Within r²SCAN+rVV10, a single Ru adatom on Ru(0001) with a quarter monolayer of I (remark: functionals disagree on its spin; the slab's magnetism may be an artefact; the added element's arrangement is assumed) is found to have a d_min(adatom–Ru) at the saddle point of the lowest-energy hopping path of 2.43 angstrom, a transition-state height above the clean surface's topmost atom, for the lowest-barrier hop of -0.26 angstrom, a Bader partial charge at the lowest-barrier hop's transition state of 0.15 e and an abs(μ_spin) on the adatom (Hirshfeld, easiest-hop saddle) of 1.86 μB.